Calculated properties

Q: What does HSE give for La on Hf's site next to Zr on Hf's site in monoclinic HfO2 (space group P21/c) (charge +2, spin 3/2, about C1 symmetry, nucleus: La with 7 O at 2.34 to 2.42 Å, part of the defect, 4.31 Å from the atom with the most spin) (remark: the isotropic part lacks core polarization)?
A: The principal ¹³⁹La hyperfine value (smallest in size) is 47.3 MHz, the principal ¹³⁹La hyperfine value (middle in size) is 68.7 MHz and the principal ¹³⁹La hyperfine value (largest in size) is 86.7 MHz.

Task: estimate the r²SCAN result for C substituting for Si at the coincidence interface of Si-terminated CoSi2(111) with N-terminated wurtzite AlN(000-1) (substituting for Si 2.6 Å from the interface plane, one solute atom per 1.10 nm², matched at 9:13 surface cells, rotated by 13.9°, AlN strained by 0.7% and 0.7%) (remark: not checked against measurements; an idealized interface, with no sites tried inside the AlN; may depend strongly on the coverage).
Answer: segregation energy from a substitutional site in bulk CoSi2 (negative if bound) -0.47 eV

Task: estimate the r²SCAN+rVV10//rev-vdW-DF2 result for the reaction NiCp2* → Ni(Cp)* + (Cp)* on Ni/Si-terminated NiSi(111) precovered with 5.2 Cl per nm² (cell cross-section 1.54 nm^2) (remark: the same calculation in rev-vdW-DF2 missed its lab check on clean surfaces' barriers; the layer rearranges into a higher form than its reference, and a lower one may exist; the search may have missed a lower arrangement of the layer; DFT didn't follow the whole path).
Answer: activation barrier from the adsorbed reactant 1.60 eV

Task: estimate the HSE result for an O–Ge defect pair (O_N–Ge_Al) in wurtzite AlN (charge -1, spin 1/2, about C1 symmetry, nucleus: Al with 4 N at 1.85 to 1.90 Å, 3.14 Å from the atom with the most spin) (remark: this charge is never the stable one).
Answer: quadrupole coupling eQVzz/h of ²⁷Al 3.50 MHz, field-gradient asymmetry η 0.68, net spin on the atom (in its Voronoi cell) 0.004 electrons, net s spin on the atom (in its PAW sphere) 0.002 electrons and net p spin on the atom (in its PAW sphere) 0.002 electrons

Q: What does HSE give for a Sc–Sc defect pair (Sc_Hf–Sc_Hf) in HfZrO4 (space group Pc) (ordered alloy, lowest-energy configuration for each charge state) (remark: not checked against measurements)?
A: The lowest principal value of the elastic dipole (positive if it expands the crystal) (charge 0) is -1.8 eV, the middle principal value of the elastic dipole (positive if it expands the crystal) (charge 0) is 6.7 eV and the highest principal value of the elastic dipole (positive if it expands the crystal) (charge 0) is 10.2 eV.

Q: What does B3LYP-D4/C-PCM give for the aqueous cleavage of the Ge-H bond of GeH2(GeH3)-H (a cluster model of germanium) by acid hydrolysis with H3O⁺ (1 M etchant, +3 explicit H2O, direct reaction, no adduct formed) (remark: this method missed its lab check; ωB97M-V's barriers for Ge and SiGe are far above those from measured etch rates)?
A: The Gibbs energy rise at 25 °C (between the two points that set ωB97M-V's barrier) is 143.5 kJ/mol.

Q: What does harmonic transition-state theory on optB88-vdW//rev-vdW-DF2 give for the reaction Ru(CH2CHCHCH2)(CO)3* → Ru(CH2CHCHCH)(CO)3* + H* on Ru(0001) precovered with 10.1 H per nm² (1.59 nm² cell) (remark: the same calculation in rev-vdW-DF2 missed its lab check on clean surfaces' barriers; a ligand is bound by another atom than usual; the search may have missed a lower arrangement of the layer; may be too fast, as any rise to the separated fragments isn't counted)?
A: The log10 of the forward rate constant in s⁻¹ (200 °C) is 7.4, the log10 of the forward rate constant in s⁻¹ (300 °C) is 8.4 and the log10 of the forward rate constant in s⁻¹ (400 °C) is 9.1.

Task: estimate the transition-state theory with Eckart tunneling on CCSD(T)//ωB97X-D3(BJ) result for the gas-phase ligand exchange ZnCl2 + SiH2I2 → ZnClI + SiH2ClI (remark: not checked against measurements; its basis overbinds saddles with such heavy atoms, so the barrier is probably too low).
Answer: log10 of the rate constant in cm³ molecule⁻¹ s⁻¹ (100 °C, high-pressure limit) -19.8, log10 of the rate constant in cm³ molecule⁻¹ s⁻¹ (200 °C, high-pressure limit) -18.5, log10 of the rate constant in cm³ molecule⁻¹ s⁻¹ (300 °C, high-pressure limit) -17.7 and log10 of the rate constant in cm³ molecule⁻¹ s⁻¹ (400 °C, high-pressure limit) -17.1